[r²SCAN] Bi3Cd deposited on a-Al2O3 (remark: a learned potential made the glass): work function of the separated electrode = 4.082 eV, ideal work of separation with unrelaxed surfaces = 0.330 J/m²
[r²SCAN] crystalline MoNbN2 deposited on a-ZrO2, with 7 interfacial O atoms per nm² (remark: a learned potential made the glass): work function of the separated electrode = 6.176 eV
[r²SCAN] crystalline NbTaC2 deposited on a-HfO2 (remark: a learned potential made the glass): work function of the separated electrode = 3.629 eV, ideal work of separation with unrelaxed surfaces = 1.975 J/m²
[r²SCAN] Re3Ir on amorphous Al2O3 (remark: a learned potential made the glass): work function of the separated electrode = 4.716 eV, ideal work of separation with unrelaxed surfaces = 1.739 J/m²
[r²SCAN] HfY deposited on a-Al2O3 (remark: a learned potential made the glass): work function of the separated electrode = 2.894 eV, ideal work of separation with unrelaxed surfaces = 3.642 J/m²
[r²SCAN] largely disordered Hf3Ba on amorphous ZrO2 (remark: a learned potential made the glass): work function of the separated electrode = 2.747 eV, ideal work of separation with unrelaxed surfaces = 4.433 J/m²
[r²SCAN] Ir3Cd deposited on a-ZrO2 (remark: a learned potential made the glass): work function of the separated electrode = 4.150 eV, ideal work of separation with unrelaxed surfaces = 1.139 J/m²
[r²SCAN] largely disordered AlZr deposited on a-Al2O3, with 4.5 interfacial O atoms per nm² (remark: a learned potential made the glass): work function of the separated electrode = 3.639 eV
[r²SCAN] crystalline W3Os deposited on a-ZrO2 (remark: a learned potential made the glass): work function of the separated electrode = 4.881 eV, ideal work of separation with unrelaxed surfaces = 3.084 J/m²
[r²SCAN] crystalline Mo3TiN4 deposited on a-ZrO2, with 4.5 interfacial O atoms per nm² (remark: a learned potential made the glass): work function of the separated electrode = 5.917 eV
[r²SCAN] Ta3Sn deposited on a-Al2O3 (remark: a learned potential made the glass): work function of the separated electrode = 4.370 eV, ideal work of separation with unrelaxed surfaces = 0.866 J/m²
[r²SCAN] largely disordered LaTi on amorphous Al2O3 (remark: a learned potential made the glass): work function of the separated electrode = 2.768 eV, ideal work of separation with unrelaxed surfaces = 4.062 J/m²